Calculated properties

| Crystal | Space group | System | expt. | Functional | Remark | Result |
|---|---|---|---|---|---|---|
| BaSr3Ti4O12 | No. 38 | - | - | r2SCAN | - | density 5.321 g/cm³; mean distance to the nearest neighbour 2.087 Å; lattice constant a 7.858 Å; lattice constant b 7.862 Å; lattice constant c 7.916 Å; mean distance from the Ti site to its 6 nearest neighbours 1.971 Å |
| Ta3NbC4 | No. 42 | - | - | r2SCAN | - | density 12.31 g/cm³; mean distance to the nearest neighbour 2.265 Å; lattice constant a 5.724 Å; lattice constant b 6.099 Å; lattice constant c 10.56 Å; mean distance from the Ta site to its 6 nearest neighbours 2.267 Å |
| SrIn6Zn4 | No. 187 | - | - | r2SCAN | - | density 6.838 g/cm³; mean distance to the nearest neighbour 2.892 Å; lattice constant a 8.155 Å; lattice constant c 4.377 Å; mean distance from the In site to its first shell of neighbours 3.163 Å |
| Cs2KCrBrCl5 | No. 107 | - | - | r2SCAN | - | density 3.270 g/cm³; mean distance to the nearest neighbour 2.719 Å; lattice constant a 7.549 Å; lattice constant c 10.94 Å; mean distance from the Cr site to its 6 nearest neighbours 2.384 Å |
| Hf4NbGa3 | I4/mmm | - | - | r2SCAN | - | density 11.44 g/cm³; mean distance to the nearest neighbour 2.835 Å; lattice constant a 4.670 Å; lattice constant c 13.53 Å; mean distance from the Hf site to its 14 nearest neighbours 3.074 Å |
| Sn7Pb7Si2 | P3m1 | - | - | r2SCAN | - | density 6.765 g/cm³; mean distance to the nearest neighbour 2.819 Å; lattice constant a 4.635 Å; lattice constant c 30.84 Å; mean distance from the Pb site to its 4 nearest neighbours 2.892 Å |
| VFeCoNi | No. 47 | - | - | PBEsol | doubtful | density 8.668 g/cm³; mean distance to the nearest neighbour 2.468 Å; lattice constant a 3.464 Å; lattice constant b 3.517 Å; lattice constant c 3.529 Å; mean distance from the Ni site to its 12 nearest neighbours 2.477 Å |
| TiRuSi | No. 189 | - | - | r2SCAN | - | density 6.900 g/cm³; mean distance to the nearest neighbour 2.489 Å; lattice constant a 6.458 Å; lattice constant c 3.539 Å; mean distance from the Ti site to its 11 nearest neighbours 2.773 Å |
| SbB2N3 | P63/m | - | - | r²SCAN+rVV10 | - | density 4.518 g/cm³; mean distance to the nearest neighbour 1.584 Å; lattice constant a 4.967 Å; lattice constant c 6.379 Å; mean distance from the Sb site to its 3 nearest neighbours 2.188 Å |
| Ba2Pt2Pd2P3 | No. 119 | - | - | r2SCAN | - | density 8.805 g/cm³; mean distance to the nearest neighbour 2.628 Å; lattice constant a 4.330 Å; lattice constant c 19.53 Å; mean distance from the Ba site to its 15 nearest neighbours 3.301 Å |
| Li2HfF6 | No. 162 | - | a = 4.969, c = 4.637 Å (Li2ZrF6 type) | r2SCAN | - | density 5.205 g/cm³; mean distance to the nearest neighbour 2.006 Å; lattice constant a 4.943 Å; lattice constant c 4.620 Å; mean distance from the Hf site to its 6 nearest neighbours 2.011 Å |
| Ti3GaC | No. 221 | - | - | r2SCAN | - | density 5.250 g/cm³; mean distance to the nearest neighbour 2.245 Å; lattice constant a 4.146 Å; mean distance from the Ga site to its 12 nearest neighbours 2.932 Å |
| MnCd7SeTe7 | No. 25 | - | - | HSE06 | - | density 5.515 g/cm³; mean distance to the nearest neighbour 2.784 Å; lattice constant a 4.594 Å; lattice constant b 9.184 Å; lattice constant c 12.94 Å; mean distance from the Mn site to its 4 nearest neighbours 2.715 Å |
| TiMoS2Te2 | No. 156 | - | - | r²SCAN+D3(BJ) | - | density 5.759 g/cm³; mean distance to the nearest neighbour 2.528 Å; lattice constant a 3.438 Å; lattice constant c 13.05 Å; mean distance from the Ti site to its 3 nearest neighbours 2.385 Å |
| Ca2Zn3S3Te2 | No. 160 | - | - | HSE06 | - | density 3.699 g/cm³; mean distance to the nearest neighbour 2.510 Å; lattice constant a 4.312 Å; lattice constant c 52.51 Å; mean distance from the Ca site to its first shell of neighbours 2.668 Å |
| Co2NiO3 | No. 164 | - | - | PBEsol | not the ground state | density 7.111 g/cm³; mean distance to the nearest neighbour 2.060 Å; lattice constant a 2.815 Å; lattice constant c 7.641 Å; mean distance from the Co site to its 6 nearest neighbours 2.074 Å |
| MnIrPt6 | I4/mmm | - | - | PBEsol | - | density 20.03 g/cm³; mean distance to the nearest neighbour 2.748 Å; lattice constant a 5.505 Å; lattice constant c 7.758 Å; mean distance from the Ir site to its 12 nearest neighbours 2.749 Å |
| C5H8Se3 | No. 15 | - | - | HSE06+D3 | - | density 2.340 g/cm³; mean distance to the nearest neighbour 1.275 Å; lattice constant a 11.80 Å; lattice constant b 8.128 Å; lattice constant c 9.480 Å; β of the conventional cell 107.8 ° |
| ZnBr3 | No. 5 | - | - | PBEsol | - | density 3.923 g/cm³; mean distance to the nearest neighbour 2.427 Å; lattice constant a 11.69 Å; lattice constant b 5.829 Å; lattice constant c 8.959 Å; β of the conventional cell 122.2 ° |
| Mg2LaTaO6 | No. 146 | - | - | r2SCAN | - | density 6.437 g/cm³; mean distance to the nearest neighbour 2.024 Å; lattice constant a 5.384 Å; lattice constant c 14.32 Å; mean distance from the La site to its 6 nearest neighbours 2.478 Å |
| Ti6IrGa2 | No. 189 | - | - | r2SCAN | - | density 6.964 g/cm³; mean distance to the nearest neighbour 2.652 Å; lattice constant a 7.430 Å; lattice constant c 3.087 Å; mean distance from the Ir site to its 6 nearest neighbours 2.534 Å |
| CsTlRuBr6 | No. 131 | - | - | r2SCAN | - | density 5.262 g/cm³; mean distance to the nearest neighbour 2.763 Å; lattice constant a 7.460 Å; lattice constant c 10.41 Å |
| cubic perovskite AgNiF3 | Pm-3m | - | a = 3.936 Å (cubic perovskite) | HSE06 | - | density 5.888 g/cm³; mean distance to the nearest neighbour 2.155 Å; lattice constant a 3.980 Å; mean distance from the Ag site to its 12 nearest neighbours 2.814 Å |
| C7H8Te | No. 4 | - | - | rVV10 | - | density 2.043 g/cm³; mean distance to the nearest neighbour 1.187 Å; lattice constant a 5.620 Å; lattice constant b 6.456 Å; lattice constant c 10.22 Å; β of the conventional cell 105.5 ° |
| BiInF6 | No. 147 | - | - | r2SCAN | - | density 5.516 g/cm³; mean distance to the nearest neighbour 2.151 Å; lattice constant a 5.395 Å; lattice constant c 15.69 Å |
| In3B5P6As2 | No. 160 | - | - | PBEsol | - | density 4.797 g/cm³; mean distance to the nearest neighbour 2.201 Å; lattice constant a 3.204 Å; lattice constant c 85.74 Å; mean distance from the B site to its 4 nearest neighbours 1.975 Å |
| 1T-HfS2 | - | - | density 6.03 g/cm³, a = 3.635 Å (CdI2 type) | r²SCAN+D3(BJ) | - | density 6.055 g/cm³; mean distance to the nearest neighbour 2.534 Å; lattice constant a 3.620 Å; lattice constant c 5.864 Å; mean distance from the Hf site to its 6 nearest neighbours 2.534 Å |
| RuZn7 | Fm-3m | -2% uniaxial strain along [001] | - | r2SCAN | - | density 8.460 g/cm³; mean distance to the nearest neighbour 2.674 Å; shortest distance from Ru to its first shell of neighbours 2.674 Å; longest distance from Ru to its first shell of neighbours 2.712 Å; mean transverse strain 0.834 % |
| Ti2Rh3 | No. 71 | - | - | PBEsol | - | density 9.334 g/cm³; mean distance to the nearest neighbour 2.551 Å; lattice constant a 3.084 Å; lattice constant b 3.128 Å; lattice constant c 14.92 Å; mean distance from the Ti site to its 12 nearest neighbours 2.771 Å |
| SrBa2As2 | No. 164 | - | - | r2SCAN | - | density 4.645 g/cm³; mean distance to the nearest neighbour 3.277 Å; lattice constant a 5.460 Å; lattice constant c 7.092 Å; mean distance from the Ba site to its 4 nearest neighbours 3.288 Å |
| A15 Mo3Si | Pm-3n | +3% biaxial strain in the (001) plane | unstrained Mo3Si (A15, Pm-3n): density 8.97 g/cm³ (from lattice constants, X-ray) | r2SCAN | - | density 8.596 g/cm³; mean distance to the nearest neighbour 2.535 Å; shortest distance from Si to its first shell of neighbours 2.713 Å; longest distance from Si to its first shell of neighbours 2.818 Å; strain normal to the (001) plane -1.612 % |
| NbMn2Ga | No. 225 | spins antiparallel between neighbouring (001) planes | - | PBEsol | - | density 8.828 g/cm³; mean distance to the nearest neighbour 2.553 Å |